{"compound": "Hf4RhCu", "space_group": "P4/mmm", "method": "r2SCAN+SOC", "computed band-gap energy [eV]": 0.00}
{"compound": "ZrIrAs", "space_group": "Imm2", "method": "mBEEF", "computed band-gap energy [eV]": 0.00}
{"compound": "Ca2BiS", "space_group": "R-3m", "method": "r2SCAN+SOC", "computed band-gap energy [eV]": 0.00}
{"compound": "Ti4N3", "space_group": "I4/mmm", "system": "(100) surface, 6.3 Å film", "method": "HSE06", "computed band-gap energy [eV]": 0.00}
{"compound": "Co4NiIn5", "space_group": "P4/mmm", "system": "(110) surface, 4.4 Å film", "method": "HSE06", "computed band-gap energy [eV]": 0.00}
{"compound": "Ba2CaPbTi4O12", "space_group": "Fmm2", "method": "r2SCAN+rVV10", "computed band-gap energy [eV]": 2.61}
{"compound": "Sc2Rh6B", "space_group": "Fm-3m", "system": "(111) surface, 9.1 Å film", "method": "HSE06", "computed band-gap energy [eV]": 0.00}
{"compound": "Pt3Cu4Sn", "space_group": "P-1", "method": "HISS", "computed band-gap energy [eV]": 0.00}
{"compound": "Ca2PdO3", "space_group": "Immm", "method": "vdW-DF-cx", "remark": "doubtful: the gap is so narrow that the bands may be crossed or inverted", "computed band-gap energy [eV]": 0.03}
{"compound": "Al4SbP3", "space_group": "P-43m", "method": "GW (G0W0@r2SCAN)", "computed band-gap energy [eV]": 1.46}
{"compound": "TaHf2S4TeSe", "space_group": "Cm", "method": "HSE06+D3(BJ)", "computed band-gap energy [eV]": 0.00}
{"compound": "Rh5Sn", "space_group": "Cmmm", "system": "(010) surface, 5.8 Å film", "method": "HSE06", "computed band-gap energy [eV]": 0.00}
{"compound": "IrBiP", "space_group": "P2_1/c", "method": "HSE12s", "computed band-gap energy [eV]": 0.38}
{"compound": "La2Pd6Al", "system": "(10-10)-cut slab, about 10 Å thick (on the ordered crystal's own axes)", "method": "PBEsol", "computed band-gap energy [eV]": 0.00}
{"compound": "Ca2PbSnO6", "system": "(010)-cut slab, about 12 Å thick (on the ordered crystal's own axes)", "method": "HSE12", "computed band-gap energy [eV]": 2.65}
{"compound": "BaCaCo2O5", "space_group": "P4/mmm", "method": "HSE06", "computed band-gap energy [eV]": 0.00}
{"compound": "TaGeTe4", "space_group": "Cmc2_1", "method": "MS-PBEl", "computed band-gap energy [eV]": 0.00}
{"compound": "La2WN4", "space_group": "Fddd", "system": "(010) surface, 8.0 Å film", "method": "r²SCAN", "computed band-gap energy [eV]": 1.17}
{"compound": "SrPdNiGa5", "space_group": "Imm2", "system": "(010) surface, 7.1 Å film", "method": "HSE12s", "computed band-gap energy [eV]": 0.00}
{"compound": "WAl2", "space_group": "Fmmm", "method": "HSE06", "computed band-gap energy [eV]": 0.00}
{"compound": "IrAsTe", "system": "(010) film, about 12 Å thick", "method": "GW (G0W0@PBE)", "computed band-gap energy [eV]": 1.02}
{"compound": "MgNi2In", "system": "(10-10) film, about 11 Å thick (on the ordered crystal's own axes), with Tl for the outermost In", "method": "PBEsol", "computed band-gap energy [eV]": 0.00}
{"compound": "Ca2Ag", "system": "(10-10)-cut slab, about 7 Å thick, with Sr for the outermost Ca", "method": "HSE06", "computed band-gap energy [eV]": 0.00}
{"compound": "CsICl6", "space_group": "R-3m", "system": "(11-20) surface, 20.0 Å film", "method": "HSEsol", "computed band-gap energy [eV]": 3.06}